Simulation summary

RbNbCl6 (space group F-43m), temperature: 600, doping: 21 | scattering in proportion to the density of states in r2SCAN with spin-orbit coupling | thermopower at 600 K for electron doping of 10²¹ cm⁻³ in the DOS scattering model -170 uV/K | Seebeck coefficient α with DOS-proportional scattering at a p-type doping level of 10²¹ cm⁻³ and 600 K 180 uV/K
Sn₂InCa (space group P4/mmm), wavelength: 633, thickness: 10 | PBE, from the optical spectrum | plasma frequency ω_p of the free electrons 7.30 eV
SbCN₃ (space group R-3c) | HSE06 | atomic volume 9.5 Å3/atom
Pd₃Mg (space group Pm-3m) | a learned potential, Reuss's bound at 300 K, on a structure that the potential relaxed and DFT didn't | Reuss bulk modulus at 300 K from a machine-learning interatomic potential 142.2 GPa
Na2PdCl4 (space group C2/m), no spin | r2SCAN | formation energy -1.47 eV per atom
SnTa₅As₄ (space group I4₁), element: Sn | a learned potential, harmonic, on a structure that the potential relaxed and DFT didn't | MLIP-predicted lowest ω_opt(Γ) (< 0 if imaginary) 83 cm⁻¹ | highest Γ-point phonon frequency without LO-TO splitting (machine-learning potential) 270 cm⁻¹ | lowest phonon frequency at cell-doubling wavevectors from a machine-learning potential (negative if imaginary) 55 cm⁻¹ | wavenumber of the largest imaginary mode from a machine-learned force field (written as negative, 0 if absent) 0 cm⁻¹ | maximum phonon frequency (machine-learning potential) 275 cm⁻¹ | MLIP-predicted mean phonon wavenumber 175 cm⁻¹
Au₄O₅S (space group P-4) | r2SCAN | density 7.47 g/cc | E_compound − E_competing phases 184 meV atom⁻¹ | E_coh 3.48 eV per atom
Sc₂Lu₂NH₄ (space group P-3m1), wavelength: 720, thickness: 10 | PBE, from the optical spectrum | plasma frequency ω_p of the free electrons 2.36 eV